Formula  Space group  Case  Functional  Result
Ta3W2Mo3  Immm  (100) surface, 8.0 Å film  DFT-PBEsol  surface energy per unit area 3.79 J/m²
Ag₃BaY₂  -  (110) slab, around 8 Å in thickness, indices relative to the ordered structure's axes, outermost Ba exchanged for Ca  DFT-r2SCAN  vacuum work function 3.11 eV
Ag₂Pd₅  C2/c  -  DFT-r2SCAN  cell length a 12.43 Å; unit-cell parameter b 4.870 Å; lattice parameter c 7.216 Å; theoretical density 11.38 g/cm3; mean nearest-neighbor separation 2.767 Å; lattice parameter β (conventional cell) 92.39 degrees
Hf₅InRu₄  P4/mmm  (101) face, 9.4-Å-thick slab  WC  density of states within about 0.2 eV of the Fermi energy 0.746 states/eV per atom
Ge₂O₆Zr  C2/c  substitutional yttrium on the zirconium site, 1 in every 4 substituted  DFT-HSE06  calculated maximum gap around the Fermi energy 4.959 eV; calculated HOMO-LUMO gap 0.209 eV; total magnetization of the cell 1 μB; maximum local spin moment 0.367 μB
CaGa₄Pd₂Ru  R-3m  substitutional strontium on the calcium site, 1 in every 4 substituted  DFT-HSE06  ΔE_sub -0.03 eV
InLaPd  P-62m  (10-10) face, 19.7-Å-thick slab  DFT-r2SCAN  density of states within about 0.2 eV of the Fermi energy 0.754 states/eV per atom
As₂CrHf  P-3m1  substitutional vanadium on the hafnium site, 1 in every 8 substituted  PBEsol+DMFT  largest paramagnetic-state d-shell local moment at long times 3.216 μB; largest equal-time local magnetic moment of any d shell 3.480 μB